DFT results

Task: estimate the LDA result for Al₃Ga₅Te₃Se₅ [P3m1].
Answer: hole effective mass mh* harmonically averaged over directions 0.248 m_e

Q: What does v2-sregTM give for TlCs₂As [Amm2]?
A: The me* is 0.61 m_e.